Computed values

compound, case, theory, remark, surface stress component parallel to the 6.40 Å lattice vector (positive = tensile) [N/m], "transverse surface stress (90° to the 6.40 Å cell axis, tensile > 0) [N/m]", absolute in-plane shear surface stress parallel to the 6.40 Å cell edge [N/m]
unsupported (110) slab of rutile SnO2 (space group P42/mnm) containing 4 cation layers, "2×1 lateral supercell (A = 43 Å²), top and bottom surfaces each carrying 2 HCl", r2SCAN+rVV10, not checked against measurements, -1.38, 0.44, 0.00